DFT results

| compound | symmetry | system | method | remark | result |
|---|---|---|---|---|---|
| wurtzite aluminium nitride | - | B-Hf pair (B_Al–Hf_Al), charge +1, atom: N with 1 B at 1.69 Å, 2 Al at 1.94 to 1.95 Å and 1 Hf at 2.05 Å, 1.7 Å from the defect | r2SCAN ΔSCF | such values missed their lab check | core-level N 1s binding-energy shift (relative to the perfect crystal) 0.71 eV; initial-state part of the N 1s shift (relative to the perfect crystal) 0.99 eV; final-state (screening) part of the N 1s shift (relative to the perfect crystal) -0.28 eV |
| beta-trisilicon tetranitride | - | B-Ti pair (B_Si–Ti_Si), charge -1, atom: N with 1 B at 1.56 Å, 1 Si at 1.70 Å and 1 Ti at 1.85 Å, 1.6 Å from the defect | HSE06 ΔSCF on r2SCAN geometries | such values missed their lab check | core-level N 1s binding-energy shift (relative to the same site in the perfect crystal) -1.47 eV; core-level N 1s binding-energy shift (relative to the mean over N's sites in the perfect crystal) -1.78 eV |
| low-cristobalite SiO2 (101) facet terminated by single silanols at 4.9/nm² | - | N atom (in CuH3N2; bonded to H, N and Cu) of the adsorbed product of the step O-Cu(hfac)* + N2H4 → O-Cu(NHNH2)* + Hhfac (earlier: Cu(hfac)2 binds at O-H and loses hfac as Hhfac), adsorbate coverage of 0.61 per nm² | r2SCAN ΔSCF on r2SCAN+rVV10 geometries | not checked against measurements; the product may have lower forms; less sure, as electrons probably drifted into a level that the hole pulls down; about the mean of a spin-split line | core-level N 1s binding-energy shift (relative to N bonded to 2 H and N in gaseous N2H4) 0.04 eV; final-state (screening) part of the N 1s shift (relative to N bonded to 2 H and N in gaseous N2H4) -2.06 eV |
| a-Al2O3 (7.2 OH/nm²) | - | N atom (bonded to 2 C and Hf, and to Al of the surface) of intact adsorbed Hf(NEtMe)4, adsorbate coverage of 0.45 per nm² | PBEsol ΔSCF on r2SCAN+rVV10 geometries | not checked against measurements; one small patch, and a learned potential made the glass; the surface is metastable, as it has a lower form; at best metastable, as a reacted form is lower | core-level N 1s binding-energy shift (relative to N bonded to 2 C and Hf in gaseous Hf(NEtMe)4) 0.48 eV |
| 1 ML H(fcc)/Ru(0001) | - | N atom (in C12H31MoN4, which has no bond to the surface; bonded to H, 2 C and Mo) of reacted Mo(NtBu)2(NMe2)2 (turned into C12H31MoN4 (with H from the slab, with no bond to the surface)), adsorbate coverage of 0.63 per nm² | RPBE ΔSCF on r2SCAN+rVV10 geometries | not checked against measurements; other products may be lower; a charge-transfer final state, so the main line may lie higher | core-level N 1s binding-energy shift (relative to N bonded to 2 C and Mo in gaseous Mo(NtBu)2(NMe2)2, after adding the adsorbate-free surface's work function) 2.59 eV |
| monoclinic ZrO2 | P21/c | Ge on Zr's site next to N on O's site, charge +1, on the O site with 3 Zr at 2.05 to 2.16 Å, atom: N with 1 O at 1.49 Å, 1 Ge at 1.88 Å and 2 Zr at 2.26 to 2.44 Å, part of the defect | r2SCAN ΔSCF | such values missed their lab check | core-level N 1s binding-energy shift (relative to N on O's site at charge -1) 3.46 eV; initial-state part of the N 1s shift (relative to N on O's site at charge -1) 3.15 eV; final-state (screening) part of the N 1s shift (relative to N on O's site at charge -1) 0.31 eV |
| OH/H-terminated Si(100)-(2×1) (one of each per dimer, all OH on the same side of the dimer row) | - | N atom (in a molecule with no bond to the surface; bonded to 2 C; accepting an H bond from O) of intact adsorbed imidazole, adsorbate coverage of 0.85 per nm² | HSE06 ΔSCF on r2SCAN+rVV10 geometries | not checked against measurements; the surface is metastable, as it has a lower form | core-level N 1s binding-energy shift (relative to N bonded to 2 C in gaseous imidazole) -0.14 eV |